Computed values

amorphous Al2O3 with 7.2 OH per nm², reaction OH* + OctSH → C8H17S* + H2O (OctSH = 1-octanethiol), 2.22 nm² cell / r2SCAN+rVV10 (remark: one patch of a glass that a learned potential made; the slab has a lower form) / atoms-in-molecules (AIM) charge of the reacting Al atom at the transition state 2.58 e / atoms-in-molecules (AIM) charge of the reacting O atom at the transition state -1.34 e / atoms-in-molecules (AIM) charge of the reacting S atom at the transition state -0.62 e / atoms-in-molecules (AIM) charge of the reacting H atom at the transition state 0.49 e